{"compound": "Mo6IrAu", "space_group": "Pm-3", "system": "In substituting for Au, 1 in 4", "method": "r2SCAN+D3(BJ)-ATM", "energy of substitution [eV]": -0.13}
{"compound": "HfSeTe", "space_group": "P3m1", "system": "Br substituting for Se, 1 in 9", "method": "MACE-MPA-0 (machine-learned potential)", "remark": "doubtful: it includes the strain energy of another functional's geometry", "energy of substitution [eV]": -0.01}
{"compound": "trigonal Zn₂Cd₂S₃Se", "space_group": "P3m1, no. 156", "system": "N dopant on a S site (N_S) (site 2 of 3), 1 out of 12", "method": "GGA-PBE", "energy of substitution [eV]": 3.49}
{"compound": "trigonal Sn₃SeTe₂", "space_group": "P3̄m1, no. 164", "system": "Br dopant on a Se site (Br_Se), 1 out of 4", "method": "GGA-PBEsol", "energy of substitution [eV]": 0.32}
{"compound": "ZnSnSb2", "space_group": "I-42d", "system": "Ge substituting for Sb, 1 in 16", "method": "MACE-MPA-0 (machine-learned potential)", "energy of substitution [eV]": 0.37}
{"compound": "rutile-type ZrO₂", "system": "Ge dopant on a Zr site (Ge_Zr), 1 out of 8", "method": "GGA-PBE", "remark": "doubtful: it includes the strain energy of another functional's geometry", "energy of substitution [eV]": 6.22}
{"compound": "monoclinic ZnN₂H₄Se", "space_group": "P2₁, no. 4", "system": "Cd dopant on a Zn site (Cd_Zn), 1 out of 4", "method": "WC", "remark": "doubtful: it includes the strain energy of another functional's geometry", "energy of substitution [eV]": 0.40}
{"compound": "trigonal Sn₆C₅Ge", "space_group": "P3m1, no. 156", "system": "N dopant on a C site (N_C) (site 5 of 5), 1 out of 15", "method": "DFT-LDA", "remark": "doubtful: it includes the strain energy of another functional's geometry", "energy of substitution [eV]": -0.97}
{"compound": "trigonal Al₂ScIn₃N₆", "space_group": "P31m, no. 157", "system": "Sn dopant on an In site (Sn_In), 1 out of 9", "method": "r2SCAN+rVV10", "energy of substitution [eV]": 1.11}
{"compound": "rhombohedral In₂CS", "space_group": "R3m, no. 160", "system": "Si dopant on an In site (Si_In) (4-fold site), 1 out of 26", "method": "PET-OMat-S (machine-learned potential)", "energy of substitution [eV]": -0.13}
{"compound": "hexagonal Al₃Mg₂La", "space_group": "P6/mmm, no. 191", "system": "Cu dopant on a Mg site (Cu_Mg), 1 out of 12", "method": "GGA-PBEsol", "energy of substitution [eV]": -0.47}
{"compound": "trigonal Ga₄TeSe₂S", "space_group": "P3m1, no. 156", "system": "P dopant on a Se site (P_Se) (site 1 of 2), 1 out of 8", "method": "MACE-MPA-0+D3(BJ) (machine-learned potential)", "energy of substitution [eV]": 1.07}
{"compound": "cubic ordered Mg₀.₇₅Zn₀.₂₅O", "space_group": "Pm3̄m, no. 221", "system": "Cu dopant on a Mg site (Cu_Mg), 1 out of 12", "method": "r²SCAN", "energy of substitution [eV]": 5.02}
{"compound": "rhombohedral GeBi₂Te₄", "space_group": "R3m, no. 160", "system": "Sb dopant on a Ge site (Sb_Ge), 1 out of 4", "method": "rVV10", "energy of substitution [eV]": 0.30}
{"compound": "M-type LuTaO4", "space_group": "C2/c", "system": "Nb substituting for Ta, 1 in 4", "method": "vdW-DF-cx", "remark": "doubtful: it includes the strain energy of another functional's geometry", "energy of substitution [eV]": 0.64}
{"compound": "ZnKF₃ fluoroperovskite", "system": "Ag dopant on a Zn site (Ag_Zn), 1 out of 8", "method": "MACE-MPA-0 (machine-learned potential)", "energy of substitution [eV]": 3.77}
{"compound": "CaMg4Y", "space_group": "F-43m", "system": "Mn substituting for Mg, 1 in 16", "method": "r²SCAN", "energy of substitution [eV]": 0.39}
{"compound": "cubic AgRbCsSbCl₆", "space_group": "F4̄3m, no. 216", "system": "Ge dopant on a Sb site (Ge_Sb), 1 out of 4", "method": "GGA-PBEsol", "remark": "doubtful", "energy of substitution [eV]": 0.14}
{"compound": "Mg2SnSiN4", "space_group": "I-4", "system": "In substituting for Si, under +3% of biaxial strain in the (001) plane, 1 in 4", "method": "PET-OMat-S (machine-learned potential)", "energy of substitution [eV]": 4.83}
{"compound": "rock-salt CdS", "space_group": "Fm3̄m, no. 225", "system": "In dopant on a Cd site (In_Cd), 1 out of 16", "method": "GGA-PBE", "remark": "doubtful: it includes the strain energy of another functional's geometry", "energy of substitution [eV]": -0.18}
{"compound": "orthorhombic Al₅Cu", "space_group": "Cmmm, no. 65", "system": "Co dopant on a Cu site (Co_Cu), 1 out of 6", "method": "MACE-MPA-0 (machine-learned potential)", "energy of substitution [eV]": -0.64}
{"compound": "trigonal SnZrTe₄", "space_group": "P3̄m1, no. 164", "system": "Ga dopant on a Sn site (Ga_Sn), 1 out of 4", "method": "PBE+D3(BJ)", "energy of substitution [eV]": 0.08}
{"compound": "trigonal ZrHf₂CN₂", "space_group": "P3m1, no. 156", "system": "S dopant on a C site (S_C), 1 out of 4", "method": "PET-MAD-S 1.6 (machine-learned potential)", "energy of substitution [eV]": 0.55}
{"compound": "rhombohedral Al₁₀CoMo", "space_group": "R3̄, no. 148", "system": "Ga dopant on a Co site (Ga_Co), 1 out of 4", "method": "GGA-PBE", "remark": "doubtful: it includes the strain energy of another functional's geometry", "energy of substitution [eV]": 1.58}